Compound	Case	Method	Remark	Density of atomic contacts across the interface between film-side Al and electrode-side Mo [per nm²]	Minimum d(Al–Mo) across the interface (film Al, electrode Mo) [Å]	Average length of interfacial contacts between Al atoms of the film and Mo atoms of the electrode [Å]	Density of atomic contacts across the interface between film-side Sc and electrode-side Mo [per nm²]	Minimum d(Sc–Mo) across the interface (film Sc, electrode Mo) [Å]	Average length of interfacial contacts between Sc atoms of the film and Mo atoms of the electrode [Å]
(0001)-oriented wurtzite Al0.67Sc0.33N between shorted (110)-oriented molybdenum electrodes	8 cation planes thick, ordered alloy with zigzag chains of the rarer cation, bcc Mo strained to fit the film, single domain, with 1/3 O added for each outermost cation at its top interface, polarized toward the top interface, at the interface that the polarization points toward	r2SCAN+rVV10	not checked against measurements; an interface reacted	8.4	2.84	3.05	14.5	2.92	3.53